First-principles data

Au2P2Si in Cmcm, No. 63 was studied in r²SCAN, where its a-axis length equals 3.161 Å, its cell length b equals 11.24 Å, its length of lattice vector c equals 11.11 Å, its crystal density equals 8.150 g/cc, its ⟨d_NN⟩ equals 2.292 Å and its shortest P–X distance (X in the first shell) equals 2.156 Å.
Within MACE-MPA-0 (machine-learned potential), MnFe3 in P4/mmm is found to have a formation energy per atom of 0.06 eV/atom.